PBE0-D3(BJ) on r²SCAN+rVV10 geometries predicts that one CO2 molecule in amorphous carbon hydrogenated to 36 at.% H (model composition C<sub>96</sub>H<sub>54</sub>) (at one supercell's bottleneck, with a closest O–H contact of 1.90 Å and its centre 1.79 Å from the nearest atom of the empty host) (remark: not checked against measurements; the glass is a bond-switching model; for the intact gas, which may also react with the glass) has an overall permeation barrier along the optimal minimum-energy path (MEP) through the glass, referenced to the isolated gas species of 1.18 eV and an overall diffusion barrier along the optimal minimum-energy path (MEP) through the glass, referenced to the lowest-energy site of 1.60 eV.
hybrid DFT (HSE06) gives Sb on Al's site in alpha-Al2O3 (space group R-3c) (net spin 0 μB at charge 0 and 1 μB at charge -1) (remark: from an extrapolated curve; such barriers missed their lab check, and real ones can be far lower) a classical electron capture barrier at charge 0 from the configuration coordinate diagram of 0.05 eV and a Marcus activation energy for electron capture by the defect in charge state 0 of 0.04 eV.
transition-state theory on ωB97M-V//PBE0-D3(BJ) predicts that the gas-phase reaction ZnCl(StBu) → ZnCl(SH) + Me2C=CH2 (remark: not checked against measurements) has a log10(k∞/s⁻¹) at 200 °C of -10.3, a log10(k∞/s⁻¹) at 300 °C of -5.9 and a log10(k∞/s⁻¹) at 400 °C of -2.9.
PBE0-D3(BJ)/SMD//B3LYP-D4 predicts that the aqueous cleavage of the Si-N bond of Si(NH2)3-NH2 (a cluster model of silicon nitride) by H3PO4 with H3O⁺ (3 further explicit waters, etchant at 1 mol/L, its parts already together, associative path) (remark: this method missed its lab check) has a free-energy change at 25 °C on going from the isolated reactants to the third transition state (formation of the Si-O bond) of -91.6 kJ/mol, a G(INT4, adduct) − G(separated reactants) at 25 °C of -146.8 kJ/mol, a ΔG(INT5, adduct) at 25 °C relative to separated reactants of -141.3 kJ/mol, a relative Gibbs energy of adduct IM6 at 25 °C (separated reactants = 0) of -197.1 kJ/mol, a relative Gibbs energy of transition state 5 (Si–N scission, 25 °C, separated reactants = 0) of -131.2 kJ/mol and a G<sub>rel</sub> of the product complex (25 °C, reference: infinitely separated reactants) of -194.7 kJ/mol.
PBEsol on r²SCAN geometries gives one impact of a neutral 25 eV Ar atom on clean Si(100) (p(2×2), buckled dimers) (normal impact on a slab at 0 K, aimed 0.1 Å away from the topmost Si, with a top Si atom 0.10 Å off the incident axis and another Si, 1.4 Å deep, 1.82 Å off it) (remark: not checked against measurements; one trajectory, not a mean) a reaction energy for initial slab + free projectile → relaxed slab + outgoing species at rest of 1.81 eV.
DFT (r2SCAN) gives a F dopant on an O site in alpha-quartz SiO<sub>2</sub> (space group P3<sub>2</sub>21, No. 154) (in the q = -1 charge state) a Bader charge on a single Si atom at 3.5 Å from the defect centre of 3.23 e and a Bader charge on a single Si atom at 4.2 Å from the defect centre of 3.22 e.
CCSD(T)//ωB97X-D3(BJ) predicts that gaseous Nb(NtBu)H (name: (tert-butylimido)hydridoniobium) (remark: not checked against measurements) has a vertical ionization potential of 6.59 eV, an adiabatic ionisation potential (AIP) of 6.54 eV and an E(neutral) − E(anion) with both at the neutral equilibrium geometry of 0.77 eV.
B3LYP-D4/C-PCM gives aqueous Ge–Ge hydrolysis of the germanium model cluster Ge(GeH<sub>3</sub>)F<sub>2</sub>–GeH<sub>3</sub> (adduct-free direct route in pure H₂O, 3 explicit waters in addition to the reactants) (remark: this method missed its lab check; ωB97M-V's barriers for Ge and SiGe are far above those from measured etch rates) a ΔG(lower → upper point) at T = 25 °C using the barrier-determining pair from ωB97M-V of 157.1 kJ/mol.
r²SCAN ΔSCF predicts that an O atom (bonded to 1 Si at 1.65 Å and 2 Hf at 2.12 to 2.35 Å; bonded to the added Si; 4.4 Å into the amorphous HfO2 from the electrode's outer plane) at Si on Hf's site (3.4 Å into the amorphous HfO2 from the electrode's outer plane) in a stack of MIM capacitor with TiN(001) electrodes, amorphous HfO<sub>2</sub> and amorphous SiO<sub>2</sub> dielectrics and 1.7 added O per nm² (remark: atoms' shifts narrowly missed their lab check; one small model of the interface; includes a wider rearrangement of the stack; the oxide's binding energies are probably too high) has a Fermi-level-referenced O 1s binding energy (calibrated with one measured line) of 531.88 eV.
r²SCAN on r²SCAN+rVV10 geometries gives a surface Ru atom (bonded to O and 9 Ru, and to Cl of the adsorbate; 1.1 Å below the adsorbate-free surface's top heavy atom; one of 4 alike) beside reacted SiCl4 (split into Cl2Si (on O and Ru) and 2 × Cl (on Ru)) on Ru(0001), with a quarter layer of O in hcp hollows (2×2) (coverage 0.99 per nm²) (remark: other products may be lower) a Ru Bader charge (ground state) of 0.34 e, a net Bader charge of the core-ionized ruthenium atom, core-hole charge included of 0.02 e and a range (max − min) of Ru 3d5/2 shifts over like atoms in the initial-state approximation of 0.11 eV.
ωB97X-D3(BJ) gives gaseous V(NMe2)⁻ (quartet, anion of: (dimethylamido)vanadium) a Hirshfeld charge on V of -0.57 e, a dimethylamido ligand charge (Hirshfeld) of -0.43 e, a Hirshfeld spin population on the V atom of 2.97 and a Hirshfeld spin density on the NMe2 ligand of 0.03.
r²SCAN+rVV10 predicts that pseudomorphic Rh/Au(110) (remark: this method missed its lab check on wetting; two layers have merged into one denser, buckled layer) has an incremental formation energy per atom of layer 3 vs. unstrained bulk metal of 0.26 eV.
optB88-vdW//rev-vdW-DF2 predicts that the elementary step CH<sub>3</sub>CH* + * → CH<sub>3</sub>* + CH* on tetragonal MoSi<sub>2</sub>(112) with Si termination (remark: the same calculation in rev-vdW-DF2 missed its lab check) has a transition-state energy relative to the adsorbed reactant of 1.81 eV.
ωB97M(2)//PBE0-D3(BJ) predicts that the gas-phase reaction Al(CH2CHCH2)I2 → AlI2 + CH2CHCH2 (remark: not checked against measurements) has a Δ<sub>r</sub>H(298 K) of 270.4 kJ/mol.
transition-state theory on r²SCAN+rVV10 gives the reaction B-N + HF → B-F + H-N of one molecule with one B-N bond in a-SiBCN containing 8 at.% H (Si<sub>28</sub>B<sub>24</sub>N<sub>54</sub>C<sub>8</sub>H<sub>10</sub> cell) (at one 1.44 Å bond picked for a low transition state, with the attacked B bonded to 3 N, and the leaving N to 1 H, 1 B and 1 Si at angles of 116° and 118° to the bond) (remark: not checked against measurements; the glass is a bond-switching model; this glass's gap and easiest reactions may be those of defects; the highest of 2 saddles; the attacked bond doesn't fully break; no tunnelling or back reaction) a log₁₀ k (k in s⁻¹, from the reactant complex, 400 °C) of 8.7, a log10 of the reaction rate per bond in s⁻¹ at 400 °C, in equilibrium with the gas at 1 bar of 7.0, a log₁₀ k (k in s⁻¹, from the reactant complex, 900 °C) of 10.0 and a log10 of the reaction rate per bond in s⁻¹ at 900 °C, in equilibrium with the gas at 1 bar of 6.3.
LAK on r²SCAN geometries predicts that Ga-doped Si<sub>3</sub>Ge (P-4m2, 2.08% of Si sites substituted, 7.5×10²⁰ cm⁻³) (ordered alloy, periodic array of neutral dopants, site beside 2 Si and 2 Ge, at the undoped r2SCAN lattice, site symmetry mm2, no spin-orbit coupling) (remark: the same calculation in HSE06 missed its lab check; another form is close in energy, and other methods may prefer it) has a rigid-band optical effective mass of the undoped host along the c axis at the same hole density of 0.359 m_e and a hole optical effective mass perpendicular to c from the rigid bands of the pristine host at equal carrier density of 0.358 m_e.
DFT (PBEsol) gives Ge on Al's site in B2 RuAl (space group Pm-3m) (remark: not checked against measurements) a hydrostatic strain-induced shift in formation energy at ΔV/V = -1.5% of 1 meV, a hydrostatic strain-induced shift in formation energy at ΔV/V = +1.5% of 0 meV, a formation energy shift under -2% in-plane biaxial strain on (001) of 12 meV, a formation energy shift under +2% in-plane biaxial strain on (001) of 12 meV, a formation energy change ΔE<sub>form</sub> (uniaxial stress ∥ [100], -1% strain) of 1 meV and a formation energy change ΔE<sub>form</sub> (uniaxial stress ∥ [100], +1% strain) of 1 meV.
ωB97M-V/SMD//B3LYP-D4 predicts that the second transition state in the aqueous cleavage of the Si-H bond of Si(SiH3)(CH3)(OH)-H (a cluster model of silicon with carbon) by water (3 further explicit waters, in pure water, associative path; at this point: Si-H breaks and 2 H transfers) has a Si-H Wiberg bond order (bond to the leaving group) of 0.52, an IAO charge on the central Si atom of 1.22 e and a partial charge on the leaving hydrogen from intrinsic atomic orbital analysis of -0.35 e.
rev-vdW-DF2//r²SCAN+rVV10 gives the etch step *HfF5 + *O + HF(g) + HF(g) → *HfF5-F + *O-H + HF(g) (HF splitting its H-F bond over HfF5 and O, with a second HF as the proton's relay) on amorphous-phase HfO<sub>2</sub>, θ(F) = 6.7 nm⁻² (at a site where one Hf atom starts bonded to F at 1.89, F at 2.06, F at 2.09, F at 2.15, F at 2.16, O at 1.96 Å, 1.19 nm² cell) (remark: not checked against measurements; a better way to the gas may need less; one patch of a glass that a learned potential made; one site of one small amorphous model; the barrier may be largely the molecule's release from another site; the surface is metastable, as it has a lower form) an overall activation barrier including product desorption (maximum energy increase from any state to a subsequent one) of 0.89 eV.
HSE06 + Boltzmann transport with a constant relaxation time predicts that tetragonal intermetallic ZrGa (space group I4<sub>1</sub>/amd, No. 141) (r2SCAN-optimized geometry) (remark: the same calculation in r2SCAN missed its lab check on Hall coefficients for a constant mean free path; the mean Hall coefficient's sign depends on the scattering that is assumed; so anisotropic that a polycrystal's value can lie far from the mean) has an ordinary Hall coefficient for B ∥ a and ω<sub>cτ</sub> ≪ 1 at 295 K (R<sub>H</sub> < 0 for electrons) of 1.02 ×10⁻¹⁰ m³/C, an ordinary part of the weak-field Hall coefficient at 295 K for H//c (R<sub>H</sub> < 0 if electron-like) of 0.815 ×10⁻¹⁰ m³/C and a directionally averaged low-field Hall coefficient R<sub>0</sub> at T = 295 K of 0.951 ×10⁻¹⁰ m³/C.
r²SCAN-D4//ωB97X-D3(BJ) gives the gas-phase dissociative ionization e⁻ + Hf(CF3)(OMe)3 → Hf(CF3)(OMe)2⁺ (rearranged) + OCH3 + 2 e⁻ (remark: not checked against measurements) a 0 K thermochemical threshold energy of 10.08 eV.
ωB97M-V/SMD//B3LYP-D4 with no outer waters predicts that [RuOF<sub>5</sub>]⁻(aq) (oct., spin mult. 1) (remark: a closed shell was kept, though an open one is lower) has a lowest Ru–F Wiberg bond index of 0.47, a maximum Ru–F bond order (Wiberg) of 0.50 and a Ru–oxo Wiberg bond index of 1.98.
optB88-vdW//rev-vdW-DF2 gives the reaction cyclo[CH2CH2CH2CHCH]* → cyclo[CH2CH2CHCHCH]* + H* on Mo(321) (remark: the same calculation in rev-vdW-DF2 missed its lab check) a transition-state energy relative to the adsorbed reactant of 0.45 eV and a transition-state energy referenced to the vapor-phase reactant of -1.41 eV.
r²SCAN with HSE06 band edges predicts that interstitial Ru in c-BN (remark: a lower state may be missing; less sure for a partly filled d or f shell; an unsure finite-size correction; a charge may not be stable; the host's gap may be too narrow) has a (1+/2+) CTL above the VBM of 3.68 eV and a (1+/2+) CTL below the CBM of 2.11 eV.